## a free-standing (111) film of 5 cation layers cut from rhombohedral (R3) HfO2, indexed on a 5.1 × 5.1 × 5.1 Å cell, with 1 × (F⁻ added on the positive face and O replaced by F on the negative face) per 44 Å² cell
one-shot HSE06 on r²SCAN+rVV10 orbitals and geometries results
remark: not checked against measurements; it may have no barrier to the lower form; rough, as the bare film leaves this phase; only metastable
reaction energy per pair of surface charges added to the bare film, consuming HF and releasing H2O (negative = favorable): -2.173 eV

## corundum (Al2O3), F–H defect pair (F_O–H_i), charge -2, atom: Al with 1 H at 1.54 Å, 1 F at 1.83 Å and 3 O at 1.86 to 2.31 Å, 1.3 Å from the defect
r²SCAN ΔSCF results
remark: such values missed their lab check, which had only other elements
Al 2p core-electron binding energy shift (ΔCEBE) relative to the pristine lattice: -2.16 eV
initial-state contribution to the Al 2p core-level shift relative to the perfect crystal: -1.50 eV
final-state contribution to the Al 2p core-level shift relative to the perfect crystal: -0.66 eV

## clean W(110), reaction [C2H6N]* + HfCp(OMe)3 → OMe* + [C2H6N]Hf(C5H5)(OMe)2 (HfCp(OMe)3 = (cyclopentadienyl)trimethoxohafnium) at a full inhibitor layer of bis(dimethylamino)dimethylsilane (bound by SiMe2(NMe2)2 → SiC4H12N* + C2H6N*; 1.3 per nm²), 1.48 nm² periodic slab, gas held at 10 Pa
transition-state theory on rev-vdW-DF2//r²SCAN+rVV10 results
remark: not checked against measurements; a structure isn't fully relaxed; from a constrained structure, not a true saddle; with estimated vibrations
log10 k_fwd (k_fwd in s⁻¹, adsorbed reactant) at 250 °C: -8.7

## 4H-SiC, H–H defect pair (H_i–H_i), 4H polytype, charge -1, spin 1/2, about C1 symmetry, nucleus: C with 4 Si at 1.88 to 1.95 Å and 1 H at 2.10 Å, 2.1 Å from the atom with the most spin
DFT-HSE06 results
remark: this charge is never the stable one
¹³C Fermi contact term a: 23.3 MHz
b(¹³C) (where A∥ = a + 2b): 4.07 MHz
net unpaired spin inside the atomic Voronoi polyhedron: 0.037 electrons
integrated s spin density inside the atomic PAW sphere: 0.004 electrons
local p-channel spin population (PAW-sphere projection): 0.018 electrons

## melt-quenched amorphous InGaZnO4 (quench rate 270 K/ps), Zn atom (neighbours O at 1.92, 1.95 and 1.97 Å; H at 1.71 Å; nearest metal In at 2.90 Å; 1.71 Å from the defect) at interstitial H (charge -1; as H on metal; nearest metals Zn at 1.7 Å, In at 1.9 Å, Ga at 2.9 Å, In at 3.1 Å and Ga at 3.5 Å)
r²SCAN ΔSCF results
remark: not checked against measurements; a learned potential made the glass; usually not the lowest form at this charge; includes a lasting rearrangement of the glass; without the cell's charged background, about 0.2 eV higher per unit of positive charge
zinc 2p core-level binding energy minus its mean value in the film without defects: -0.34 eV

## amorphous SiO2 surface bearing 4.1 OH groups per nm², reaction O-H* + HfCl4 → O-HfCl3* + HCl at a full inhibitor layer of bis(dimethylamino)dimethylsilane (bound by SiMe2(NMe2)2 + H* → SiC4H12N* + C2H7N; 2.1 per nm²), lateral cell area: 1.45 nm²
HSE06-D3(BJ)//r²SCAN+rVV10 results
remark: not checked against measurements; one patch of a glass that a learned potential made; the slab has a lower form
final-state energy with products adsorbed, relative to reactants at infinite separation: -0.76 eV
reaction energy from the separated reactants to the separated products: -0.37 eV

## cubic TiN (2 2 3) surface (Fm-3m), N-terminated (111) vicinal, no reconstruction, 2nd-lowest-energy step termination at mid-range μ in PBEsol, lowest CN = 3 (Ti), N step excess of −1.3 atoms per period over bulk and terrace contributions
RPBE on rescaled PBEsol geometries results
remark: not checked against measurements
work function φ: 4.7 eV
observed: TiN (Fm-3m): work function = 3.75 eV

## cubic CdTe (F-43m), coherent twin boundary with (111) as the twin plane, ortho-twin, ε_∥ = −2% (biaxial)
DFT-r2SCAN results
expansion normal to the fault plane: 0.007 angstrom
electron potential-energy step across the fault, towards the cation face: 0.001 eV